{"formula": "P1 Pd1 S1", "sg": "Pbcn, #60", "xc": "DD-r2SCANH with spin-orbit coupling", "difference between the lowest direct and fundamental band gaps (E_dir − E_g) in DD-r2SCANH [eV]": 0.17}
{"formula": "Bi2 Ca1 S3 Se1", "sg": "R3m, #160", "xc": "DD-r2SCANH with spin-orbit coupling", "difference between the lowest direct and fundamental band gaps (E_dir − E_g) in DD-r2SCANH [eV]": 0.00}
{"formula": "Ca1 H1 Na2 Sb1", "sg": "P4/mmm, #123", "xc": "DD-r2SCANH with spin-orbit coupling", "difference between the lowest direct and fundamental band gaps (E_dir − E_g) in DD-r2SCANH [eV]": 0.88}
{"formula": "Hf2 La1 Na1 O6", "sg": "R3, #146", "xc": "DD-r2SCANH with spin-orbit coupling", "difference between the lowest direct and fundamental band gaps (E_dir − E_g) in DD-r2SCANH [eV]": 0.00}
{"formula": "YGeNbO6", "sg": "P312", "xc": "DD-r2SCANH with spin-orbit coupling", "difference between the lowest direct and fundamental band gaps (E_dir − E_g) in DD-r2SCANH [eV]": 0.17}
{"formula": "Cu4 Na4 S1 Se3", "sg": "P6̄m2, #187", "xc": "DD-r2SCANH with spin-orbit coupling", "difference between the lowest direct and fundamental band gaps (E_dir − E_g) in DD-r2SCANH [eV]": 0.00}
{"formula": "Li2Si2O5", "sg": "Ccc2", "xc": "DD-r2SCANH", "difference between the lowest direct and fundamental band gaps (E_dir − E_g) in DD-r2SCANH [eV]": 0.12}
{"formula": "Li3Cu3V2O8", "sg": "Pm", "xc": "DD-r2SCANH with spin-orbit coupling", "difference between the lowest direct and fundamental band gaps (E_dir − E_g) in DD-r2SCANH [eV]": 0.00}
{"formula": "Li5AlS4", "sg": "P21/m", "xc": "DD-r2SCANH", "difference between the lowest direct and fundamental band gaps (E_dir − E_g) in DD-r2SCANH [eV]": 0.19}
{"formula": "Cl3 Rb1 Sr1", "sg": "Pnma, #62", "xc": "DD-r2SCANH with spin-orbit coupling", "difference between the lowest direct and fundamental band gaps (E_dir − E_g) in DD-r2SCANH [eV]": 0.00}
{"formula": "F1 O2 Ta1", "sg": "P3₁21, #152", "xc": "DD-r2SCANH with spin-orbit coupling", "difference between the lowest direct and fundamental band gaps (E_dir − E_g) in DD-r2SCANH [eV]": 0.15}
{"formula": "LuSBr", "sg": "P4/nmm", "xc": "DD-r2SCANH with spin-orbit coupling", "difference between the lowest direct and fundamental band gaps (E_dir − E_g) in DD-r2SCANH [eV]": 0.00}
{"formula": "cubic K₂Sn₂O₃", "xc": "DD-r2SCANH with spin-orbit coupling", "difference between the lowest direct and fundamental band gaps (E_dir − E_g) in DD-r2SCANH [eV]": 0.02}
{"formula": "Be1 F4 Li2", "sg": "I4̄2d, #122", "xc": "DD-r2SCANH", "difference between the lowest direct and fundamental band gaps (E_dir − E_g) in DD-r2SCANH [eV]": 0.00}
{"formula": "Hg2 O6 Rh1 Ta1", "sg": "R3̄, #148", "xc": "DD-r2SCANH with spin-orbit coupling", "difference between the lowest direct and fundamental band gaps (E_dir − E_g) in DD-r2SCANH [eV]": 1.03}
{"formula": "HgCl2", "sg": "Pnma", "xc": "DD-r2SCANH with spin-orbit coupling", "difference between the lowest direct and fundamental band gaps (E_dir − E_g) in DD-r2SCANH [eV]": 0.00}